DFT results

When a neutral copper interstitial defect in LaHCl₂ in R3m, No. 160 (28-atom supercell, elemental reference states) is calculated with HSE06+D3(BJ) (remark: doubtful: it includes the strain energy of another functional's geometry), the E_f is 3.09 eV.
We ran r²SCAN on a neutral iridium-on-indium antisite in Ir₃RhIn₄ in I4/mmm, No. 139 (32-atom supercell, elemental reference states) and found that its E_f is 1.92 eV.
When a neutral antimony-on-palladium antisite (site 1 of 4) in Cr₂Pd₉Sb in P4/mmm, No. 123 (24-atom supercell, elemental reference states) is calculated with PET-OMat-S (machine-learned potential), the E_f is 2.06 eV.
We ran GGA-PBEsol on a neutral platinum-on-cobalt antisite in Y₅Co₂Pt in Fmmm, No. 69 (32-atom supercell, elemental reference states) and found that its E_f is -1.90 eV.